Calculated properties

formula	system	functional	remark	-1/-3 CTL relative to the In$_{0.5}$Ga$_{0.5}$As VBM [eV]
near-interface Ga vacancy, Al$_{2}$O$_{3}$ on As-terminated (001) In$_{0.5}$Ga$_{0.5}$As	2.4 Å into the In0.5Ga0.5As from interface 2, the lower As-terminated (001) face of In0.5Ga0.5As against Al2O3, at a site bonded to 4 As	DFT-r2SCAN	one site in one model; one charge is only metastable; the defect moves or rebonds away from this site; not converged with the cell's size; the same calculation in HSE06 missed its lab check	0.84